DFT results

CuAg₂In [I4/mmm, #139] by r²SCAN => lattice parameter a 4.033 Å, c 8.300 Å, crystal density 9.693 g cm⁻³, mean nearest-neighbour (NN) spacing 2.852 Å
Ga3AlNAs3 [Pm] by GGA-PBEsol => lowest zone-center optical phonon frequency (negative if imaginary) 47.08 cm-1